DFT results

r²SCAN gives Ge diffusion along the (10$\bar{1}$1)[1$\bar{2}$10] symmetric tilt grain boundary in hcp Ru (remark: this method missed its lab check) a migration barrier of the pair of substitutional Ge and a vacancy on Ru sites (along [1-210]) of 1.98 eV and a migration barrier of the pair of substitutional Ge and a vacancy on Ru sites (along [10-1-2]) of 2.68 eV.